| compound | space group | case | functional | remark | result |
|---|---|---|---|---|---|
| orthorhombic SnSi₅C₆ | Pmm2 | - | HSE | - | mean electron effective mass 0.28 m_e |
| triclinic InAlSe₂ | P-1 | keeping the InAlS₂ lattice | WC | - | density of states within about 0.2 eV of the Fermi level 0.060 states/eV per atom |
| hexagonal TiZrCGe | P-6m2 | - | HSE | without LO-TO splitting | highest zone-center phonon frequency 603 cm-1 |
| tetragonal VCo₃Al₂ | P4/mmm | - | GGA-PBEsol | - | transverse speed of sound in a polycrystal 3.633 km/s; elastic Debye temperature 536.4 K |